Computed values

formula; symmetry; experiment; functional; result
CdZn2S3 (cadmium zinc sulfide); No. 9; -; Boltzmann equation in the hybrid HSE06; "coherence (tunnelling) conductivity normalised to total κ_L at 300 K (HSE06 + BTE) 1.00 %; ratio of κ_L along the most conductive direction to that along the least conductive at 300 K (Boltzmann transport, HSE06) 1.12; phonon thermal conductivity κ_ph at 300 K in the direction of poorest heat conduction, calculated with HSE06 11.3 W/(m K); avg. phonon linewidth/frequency (300 K, BTE, HSE06) 1.50 %; direction-averaged lattice thermal conductivity κ_lat at 300 K from the HSE06 phonon BTE 11.98 W/(m K)"
Sn5Te6 (tin telluride); No. 166; -; Boltzmann equation in the hybrid HSE06+D3; "coherence (tunnelling) conductivity normalised to total κ_L at 300 K (HSE06 + BTE) 9.23 %; avg. phonon linewidth/frequency (300 K, BTE, HSE06) 1.53 %"
Rb2HgSnTe4 (rubidium mercury tin telluride); No. 121; -; Boltzmann equation in the hybrid HSE06; "coherence (tunnelling) conductivity normalised to total κ_L at 300 K (HSE06 + BTE) 15.41 %; κ_L,max/κ_L,min (HSE06, 300 K) 2.88; phonon thermal conductivity κ_ph at 300 K in the direction of poorest heat conduction, calculated with HSE06 0.31 W/(m K); HSE06 average phonon linewidth-to-frequency ratio at 300 K 5.2 %; direction-averaged lattice thermal conductivity κ_lat at 300 K from the HSE06 phonon BTE 0.50 W/(m K)"
discandium trisulfide; No. 70; -; Boltzmann equation in the hybrid HSE06; "coherence (tunnelling) conductivity normalised to total κ_L at 300 K (HSE06 + BTE) 7.21 %; ratio of κ_L along the most conductive direction to that along the least conductive at 300 K (Boltzmann transport, HSE06) 1.07; κ_L along the lowest-κ direction at 300 K (HSE06, BTE) 4.99 W/(m K); avg. phonon linewidth/frequency (300 K, BTE, HSE06) 1.24 %; average lattice thermal conductivity at 300 K (HSE06) 5.16 W/(m K)"
double perovskite Ba2MnMoO6; -; -; Boltzmann equation in the hybrid HSE06; "coherence (tunnelling) conductivity normalised to total κ_L at 300 K (HSE06 + BTE) 12.08 %; avg. phonon linewidth/frequency (300 K, BTE, HSE06) 3.18 %"
Ca2VO3; P-3m1; -; Boltzmann equation in the hybrid HSE06; "coherence (tunnelling) conductivity normalised to total κ_L at 300 K (HSE06 + BTE) 1.09 %; avg. phonon linewidth/frequency (300 K, BTE, HSE06) 0.98 %"
TiGeO4; No. 65; -; Boltzmann equation in the hybrid HSE06; "coherence (tunnelling) conductivity normalised to total κ_L at 300 K (HSE06 + BTE) 2.56 %; ratio of κ_L along the most conductive direction to that along the least conductive at 300 K (Boltzmann transport, HSE06) 1.93; κ_L along the lowest-κ direction at 300 K (HSE06, BTE) 13.90 W/(m K); avg. phonon linewidth/frequency (300 K, BTE, HSE06) 2.40 %; direction-averaged lattice thermal conductivity κ_lat at 300 K from the HSE06 phonon BTE 18.97 W/(m K); HSE06 mean lattice thermal conductivity κ_lat at 300 K including boundary scattering in 20 nm grains 8.49 W/(m K)"
beryllium monoxide; No. 216; BeO (P63mc): thermal conductivity = 2.5 W/(cm K) (approximate); Boltzmann equation in the hybrid HSE06; "coherence (tunnelling) conductivity normalised to total κ_L at 300 K (HSE06 + BTE) 0.00 %; ratio of κ_L along the most conductive direction to that along the least conductive at 300 K (Boltzmann transport, HSE06) 1.00; κ_L along the lowest-κ direction at 300 K (HSE06, BTE) 468.40 W/(m K); avg. phonon linewidth/frequency (300 K, BTE, HSE06) 0.20 %; average lattice thermal conductivity at 300 K (HSE06) 468.4 W/(m K)"
rhombohedral Ca3SiO5; R3m; -; Boltzmann equation in the hybrid HSE06; "coherence (tunnelling) conductivity normalised to total κ_L at 300 K (HSE06 + BTE) 21.23 %; ratio of κ_L along the most conductive direction to that along the least conductive at 300 K (Boltzmann transport, HSE06) 1.11; phonon thermal conductivity κ_ph at 300 K in the direction of poorest heat conduction, calculated with HSE06 2.49 W/(m K); avg. phonon linewidth/frequency (300 K, BTE, HSE06) 2.79 %; direction-averaged lattice thermal conductivity κ_lat at 300 K from the HSE06 phonon BTE 2.68 W/(m K)"
chalcopyrite copper aluminium ditelluride; -; thermal conductivity = 0.032 W/(cm K) (chalcopyrite); Boltzmann equation in the hybrid HSE06; "coherence (tunnelling) conductivity normalised to total κ_L at 300 K (HSE06 + BTE) 1.24 %; ratio of κ_L along the most conductive direction to that along the least conductive at 300 K (Boltzmann transport, HSE06) 1.02; κ_L along the lowest-κ direction at 300 K (HSE06, BTE) 8.34 W/(m K); avg. phonon linewidth/frequency (300 K, BTE, HSE06) 1.09 %; average lattice thermal conductivity at 300 K (HSE06) 8.39 W/(m K)"
calcium ferrite-type CaAl2O4; No. 62; -; Boltzmann equation in the hybrid HSE06; "coherence (tunnelling) conductivity normalised to total κ_L at 300 K (HSE06 + BTE) 5.86 %; ratio of κ_L along the most conductive direction to that along the least conductive at 300 K (Boltzmann transport, HSE06) 2.32; phonon thermal conductivity κ_ph at 300 K in the direction of poorest heat conduction, calculated with HSE06 9.26 W/(m K); avg. phonon linewidth/frequency (300 K, BTE, HSE06) 1.06 %; direction-averaged lattice thermal conductivity κ_lat at 300 K from the HSE06 phonon BTE 13.60 W/(m K)"
Nd3GaO6 (neodymium gallium oxide); No. 36; -; Boltzmann equation in the hybrid HSE06; "coherence (tunnelling) conductivity normalised to total κ_L at 300 K (HSE06 + BTE) 9.18 %; ratio of κ_L along the most conductive direction to that along the least conductive at 300 K (Boltzmann transport, HSE06) 1.65; κ_L along the lowest-κ direction at 300 K (HSE06, BTE) 3.05 W/(m K); avg. phonon linewidth/frequency (300 K, BTE, HSE06) 2.29 %; average lattice thermal conductivity at 300 K (HSE06) 3.94 W/(m K)"
SrGaSbO5; No. 15; -; Boltzmann equation in the hybrid HSE06; "coherence (tunnelling) conductivity normalised to total κ_L at 300 K (HSE06 + BTE) 6.77 %; ratio of κ_L along the most conductive direction to that along the least conductive at 300 K (Boltzmann transport, HSE06) 1.70; phonon thermal conductivity κ_ph at 300 K in the direction of poorest heat conduction, calculated with HSE06 4.71 W/(m K); avg. phonon linewidth/frequency (300 K, BTE, HSE06) 1.91 %; direction-averaged lattice thermal conductivity κ_lat at 300 K from the HSE06 phonon BTE 5.83 W/(m K)"
Rb2Zn3O4 (rubidium zinc oxide); No. 15; -; Boltzmann equation in the hybrid HSE06; "coherence (tunnelling) conductivity normalised to total κ_L at 300 K (HSE06 + BTE) 12.34 %; ratio of κ_L along the most conductive direction to that along the least conductive at 300 K (Boltzmann transport, HSE06) 1.50; κ_L along the lowest-κ direction at 300 K (HSE06, BTE) 2.02 W/(m K); avg. phonon linewidth/frequency (300 K, BTE, HSE06) 2.74 %; direction-averaged lattice thermal conductivity κ_lat at 300 K from the HSE06 phonon BTE 2.37 W/(m K); HSE06 mean lattice thermal conductivity κ_lat at 300 K including boundary scattering in 20 nm grains 1.26 W/(m K)"
Ca2BN; No. 12; -; Boltzmann equation in the hybrid HSE06+D3; "coherence (tunnelling) conductivity normalised to total κ_L at 300 K (HSE06 + BTE) 0.95 %; avg. phonon linewidth/frequency (300 K, BTE, HSE06) 1.14 %"
Gd2WO6; P212121; -; Boltzmann equation in the hybrid HSE06; "coherence (tunnelling) conductivity normalised to total κ_L at 300 K (HSE06 + BTE) 13.15 %; avg. phonon linewidth/frequency (300 K, BTE, HSE06) 2.50 %"